Computed values

HISS gives a (10-10)-oriented film of Ga3Pt2Sc3 (about 12 Å thick, orientation given in the ordered crystal's axes, with iridium in place of the outermost platinum) a calculated energy gap of 0.0 eV.
mBEEF predicts that ordered Zn0.4Cd0.6Se0.2Te0.8 (P1) has a calculated energy gap of 1.3 eV.
HISS+SOC gives Mo2STe3 (C2/m) a calculated energy gap of 1.0 eV.
HSE predicts that the MoCs2OF5 (100) surface (I4mm) (film 12.9 angstroms in thickness) has a calculated energy gap of 3.1 eV.
HSE gives the (100) surface of BaNiGa3 (I4mm) (8.8 Å film) a calculated energy gap of 0.0 eV.
HSEsol gives the Sc5CO5 (100) surface (C2/m) (film 4.7 angstroms in thickness) a calculated energy gap of 0.0 eV.
r²SCAN+rVV10 predicts that the NiSr2H5 (100) surface (I4mm) (film 7.8 angstroms in thickness) has a calculated energy gap of 0.0 eV.
HSE predicts that the (101) surface of Zr2Sn (I4/mmm) (13.8 Å film) has a calculated energy gap of 0.0 eV.
HLE16 gives ordered Hg0.25Mg0.5Cd0.25Te (Cm) a calculated energy gap of 1.3 eV.
TM gives CuNiS4 (C2/c) a calculated energy gap of 0.0 eV.
HISS predicts that the Sn6AgAu2Pd3 (100) surface (C2/m) (film 13.2 angstroms in thickness) has a calculated energy gap of 0.0 eV.
r²SCAN gives the ordered Hg0.25Zn0.75Se (11-20) surface (P3m1) (film 6.1 angstroms in thickness) a calculated energy gap of 2.1 eV.
r²SCAN predicts that La2Lu2Co2Sn5 (Cm) has a calculated energy gap of 0.0 eV.
HSE gives InSbS2 (Cm) a calculated energy gap of 0.7 eV.
GGA-PBEsol gives Sr3Cu2In4 (C2/m) a calculated energy gap of 0.0 eV.
HSE gives TaCs2Br3ClI2 (Fmm2) (remark: doubtful: a missing or small moment may come from starting with too little spin, or none) a calculated energy gap of 0.0 eV.
HSEsol predicts that In2BSb3 (I-4m2) has a calculated energy gap of 0.0 eV.
HSE predicts that Cs2Li2TiTe4 (P2) has a calculated energy gap of 2.0 eV.
revTPSS predicts that the ordered In0.2Al0.8Sb (100) surface (I-4m2) (film 8.8 angstroms in thickness) has a calculated energy gap of 0.7 eV.
SOGGA predicts that Rh4FeSi2 (R-3m) has a calculated energy gap of 0.0 eV.
HSE predicts that the β-MoB (100) surface (film 7.8 angstroms in thickness) has a calculated energy gap of 0.0 eV. Measurements on bulk MoB (β, Cmcm) find a band gap of 0 eV (metallic, no gap).
HSE predicts that the AlGaNSb (010) surface (Cc) (film 3.7 angstroms in thickness) has a calculated energy gap of 2.3 eV.
HSE predicts that Sc5S2 (C2/c) has a calculated energy gap of 0.0 eV.
HSE gives the GaAuZr (11-20) surface (P-6m2) (film 4.3 angstroms in thickness) a calculated energy gap of 0.0 eV.